First-principles data

Formula  Case  Functional  Remark  Result
clean tungsten (110) surface  reaction Mo(MeCp)(CO)2(NO) → O* + C8H7MoNO2* (Mo(MeCp)(CO)2(NO) = dicarbonyl(methylcyclopentadienyl)(nitrosyl)molybdenum) at a full inhibitor layer of (dimethylamino)trimethylsilane (bound by SiMe3(NMe2) → SiC5H14N* + ½ H2; 2.0 per nm²), 1.48 nm² periodic slab model  r²SCAN+rVV10  not checked against measurements; the inhibitors move aside, over an unknown barrier; the top may be a constrained point on the way into the layer  transition-state energy (relative to the separated reactants) -0.14 eV
hydroxylated m-ZrO2(-111) slab carrying 4.5 bridging OH per nm²  reaction Hf(NO3)4 → Hf(NO3)3* + NO3*, 1.33 nm² periodic slab model  optB88-vdW//r²SCAN+rVV10  r2SCAN+rVV10 missed its lab check on barriers; a higher saddle may lie on the way  transition-state energy (relative to the separated reactants) -2.71 eV
clean ruthenium (0001) surface  reaction HfCp(NMe2)3 → Hf(C5H5)(NMe2)2* + NMe2* (HfCp(NMe2)3 = (cyclopentadienyl)tris(dimethylamido)hafnium) at a full inhibitor layer of 1-hexyne (bound by BuCCH → C6H9* + ½ H2; 6.3 per nm²), less one molecule per cell,, 1.57 nm² periodic slab model  rev-vdW-DF2//r²SCAN+rVV10  not checked against measurements; a structure isn't fully relaxed; a surface atom is drawn up, over an unknown barrier; from a constrained structure, not a true saddle  transition-state energy (relative to the separated reactants) 6.69 eV; activation barrier (from the adsorbed state) 7.20 eV; shift of the transition-state energy by the inhibitor (inhibited less uninhibited surface, each at its best site) 8.46 eV
methylated amorphous SiO2 (a model of SiOCH), with 2.8 Si-CH3 and 1.4 OH per nm²  reaction O-[C3H9Si]* + Si2Cl6 → O-Si(SiCl3)Cl2* + [C3H9Si]Cl at a full inhibitor layer of (dimethylamino)trimethylsilane (bound by SiMe3(NMe2) + H* → SiC3H9* + C2H7N; 0.7 per nm²), 1.45 nm² cell  ωB97M-V//r²SCAN+rVV10  not checked against measurements; an unconfirmed saddle; one patch of a glass that a learned potential made; the slab may have a lower form  transition-state energy (relative to the separated reactants) 1.76 eV; activation barrier (from the adsorbed state) 2.34 eV
a-Si3N4 slab terminated by NH2 (4.3 nm⁻²) and NH (4.3 nm⁻²)  reaction Ru(C6H6)(chd) → Ru(C6H6)* + chd (Ru(C6H6)(chd) = (benzene)(1,3-cyclohexadiene)ruthenium) at a full inhibitor layer of acetylacetone (enol) (bound by Hacac + NH2* → C5H7O2* + NH3; 3.4 per nm²), less one molecule per cell,, 1.16 nm² periodic slab model  rev-vdW-DF2//r²SCAN+rVV10  not checked against measurements; from a constrained structure, not a true saddle; its edge-sharing tetrahedra may be unusually reactive; one patch of a glass that a learned potential made; the slab has a lower form; the true top may be higher  transition-state energy (relative to the separated reactants) 3.03 eV; activation barrier (from the adsorbed state) 3.58 eV; shift of the transition-state energy by the inhibitor (inhibited less uninhibited surface, each at its best site) 1.22 eV
amorphous HfO2 with 6.7×10¹⁴ OH/cm²  reaction O-H* + Hf(NMe2)4 → O-Hf(NMe2)3* + HNMe2 (Hf(NMe2)4 = tetrakis(dimethylamido)hafnium) at a full inhibitor layer of aniline (bound by aniline + OH* → C6H6N* + H2O; 4.2 per nm²), 1.19 nm² periodic slab model  optB88-vdW//r²SCAN+rVV10  not checked against measurements; a surface atom is drawn up, over an unknown barrier; an unconfirmed saddle; one patch of a glass that a learned potential made  transition-state energy (relative to the separated reactants) 1.26 eV; activation barrier (from the adsorbed state) 2.23 eV; shift of the transition-state energy by the inhibitor (inhibited less uninhibited surface, each at its best site) 3.27 eV
amorphous Al2O3 with 7.2×10¹⁴ OH/cm²  reaction O-H* + MoOCl4 → O-MoOCl3* + HCl at a full inhibitor layer of acetylacetone (enol) (bound by Hacac + OH* → C5H7O2* + H2O; 3.6 per nm²), 1.11 nm² periodic slab model  optB88-vdW//r²SCAN+rVV10  not checked against measurements; from a constrained structure, not a true saddle; one patch of a glass that a learned potential made; the slab has a lower form  transition-state energy (relative to the separated reactants) 1.01 eV; shift of the transition-state energy by the inhibitor (inhibited less uninhibited surface, each at its best site) 2.21 eV
clean copper (111) surface  reaction Hf(NMe2)4 → Hf(NMe2)3* + NMe2* (Hf(NMe2)4 = tetrakis(dimethylamido)hafnium) at a full inhibitor layer of butylphosphonic acid (bound by BuPO3H2 → PC4H10O3* + ½ H2; 5.4 per nm²), less one molecule per cell,, 1.48 nm² periodic slab model  r²SCAN+rVV10  not checked against measurements; a surface atom is drawn up, over an unknown barrier; from a constrained structure, not a true saddle; the inhibitors move aside, over an unknown barrier; the reference layer relaxed to a lower form  transition-state energy (relative to the separated reactants) 3.25 eV; activation barrier (from the adsorbed state) 3.80 eV
bare Mo(110)  reaction Mo(cht)(CO)3 → Mo(cht)(CO)3* (between the inhibitors; Mo(cht)(CO)3 = tricarbonyl(cycloheptatriene)molybdenum) at a full inhibitor layer of ethanol (bound by EtOH → C2H5O* + ½ H2; 5.9 per nm²), 1.54 nm² cell  r²SCAN+rVV10  not checked against measurements; the inhibitors move aside, over an unknown barrier; the top may be a constrained point on the way into the layer  transition-state energy (relative to the separated reactants) 1.09 eV; activation barrier (from the adsorbed state) 1.66 eV